NbP (I4$_1$md, no. 109), free-standing (112) nanofilm (thickness 0.66 nm), 6 atomic layers, unlike faces with the top one Nb-terminated, with 3.4 N atoms/nm² adsorbed in an ordered layer on the top face by r2SCAN (remark: not checked against measurements; magnetic here, unlike the bulk, perhaps spuriously) -> adsorption energy per N atom (against ½ N2, negative if bound, without zero-point energy) -0.93 eV
Cu (Fm$\bar{3}$m, no. 225), free-standing (110) nanofilm (thickness 1.14 nm), 9 atomic layers, with 5.5 N atoms/nm² adsorbed in an ordered layer on the top face by r2SCAN (remark: not checked against measurements; the adsorbed layer is unstable against desorbing as molecules) -> adsorption energy per N atom (against ½ N2, negative if bound, without zero-point energy) 1.05 eV